Compound	Symmetry	Case	Method	Remark	Result
BaNi$_{2}$F$_{6}$	P$\bar{3}$1m	-	r2SCAN+U	-	m$_{e}$* 13.00 mₑ
Zr6CuAl2	P-62m	-	r²SCAN	-	bandwidth of hyperbolic dispersion 0.00 eV; mean imaginary dielectric constant ε₂ due to interband transitions at wavelengths of 800 to 2500 nm 26
Na$_{2}$AmO$_{2}$(BO$_{3}$)	Cmcm	-	r²SCAN	-	m$_{e}$* 14.00 mₑ
Rb$_{2}$YGaCl$_{6}$	R$\bar{3}$	-	r2SCAN+rVV10 shifted to the HSE06 gap	-	E$_{onset}$ (direct absorption, α = 1/μm) 4.46 eV; computed blueshift of the absorption onset from the bandgap 0.04 eV; E$_{onset}$ (direct absorption, α = 10/μm) 4.67 eV; direct contribution to the absorption coefficient at 589 nm 0.00 per μm; η$_{max}$ of an ideal 0.5 μm thick solar cell (direct transitions only) 0.0 %
Rh$_{4}$Sn$_{3}$Bi	Pm	119Sn Mössbauer spectroscopy	r²SCAN	-	average isomer shift relative to CaSnO$_{3}$ or SnO$_{2}$ 1.75 mm/s
Zr$_{5}$Ge$_{2}$Si$_{2}$	Cmce	-	r²SCAN	elastically unstable	stiffness coefficient c$_{11}$ 264 GPa; stiffness coefficient c$_{12}$ 63.0 GPa; stiffness coefficient c$_{13}$ 70.3 GPa; stiffness coefficient c$_{22}$ 254 GPa; stiffness coefficient c$_{23}$ 66.8 GPa; stiffness coefficient c$_{33}$ 250 GPa
TaCoRuIr	Pmmm	-	r²SCAN	-	d ln μ/d ln V of the magnetic moment μ 3.75; bulk modulus of elasticity 265 GPa
K6Be8O11	P-1	-	r2SCAN shifted to the HSE06 gap	-	589 nm refractive index along an indicatrix axis inclined at 18° to b 1.60; n(589 nm) at 44° from c 1.61; refractive index at 589 nm for light polarized at 43° to a 1.62
Ag3Sc(AsO4)2	C2/m	-	r2SCAN+SOC	-	VB spin splitting 0.00 meV; k-linear spin-splitting coefficient of the valence band 0.00 eV Å; spin splitting of the conduction band 0.00 meV; linear spin-splitting coefficient of the conduction band 0.00 eV Å
LiReO$_{4}$	P$\bar{1}$	-	r²SCAN	-	DOS effective mass m$_{d}$* of the conduction band 13 mₑ; effective density of states in the conduction band at 300 K 1.2e+21 cm⁻³; ΔE to next CB 0.00 eV; effective mass (holes) 21 mₑ; hole DOS effective mass 20 mₑ; N$_{V}$ (300 K) 2.2e+21 cm⁻³
RbMgMnBr$_{5}$	C2/c	-	r2SCAN+U+rVV10	-	formation energy from the elements -1.6 eV per atom
PdZn3	Pmmn	-	r²SCAN	-	stiffness coefficient c$_{11}$ 224 GPa; stiffness coefficient c$_{12}$ 88.2 GPa; stiffness coefficient c$_{13}$ 90.3 GPa; stiffness coefficient c$_{22}$ 223 GPa; stiffness coefficient c$_{23}$ 85.7 GPa; stiffness coefficient c$_{33}$ 198 GPa
ZrFeB$_{4}$	Pbam	-	r²SCAN	-	ħω_p 2.00 eV; rms electron group velocity at E$_{F}$ 2.33 ×10⁵ m/s; figure of merit ρ$_{0λ}$ 30.7 ×10⁻¹⁶ Ω m²; minimum plasma frequency 1.72 eV; largest principal value of ω$_{p}$ 2.21 eV; product of bulk resistivity and mean free path (ρ$_{0λ}$) along the optimal axis 25.3 ×10⁻¹⁶ Ω m²
MnAuInTe$_{3}$	Pnma	-	HSE	-	computed electronic band gap 0.0 eV
Ba$_{2}$(BO$_{3}$)Cl	P$\bar{3}$m1	-	r²SCAN	-	m$_{e}$* 0.63 mₑ
Mg15In4Al	P4/mmm	-	r²SCAN	-	ħω_p 7.35 eV; rms electron group velocity at E$_{F}$ 10.9 ×10⁵ m/s; figure of merit ρ$_{0λ}$ 10.3 ×10⁻¹⁶ Ω m²; minimum plasma frequency 7.03 eV; largest principal value of ω$_{p}$ 7.50 eV; product of bulk resistivity and mean free path (ρ$_{0λ}$) along the optimal axis 9.93 ×10⁻¹⁶ Ω m²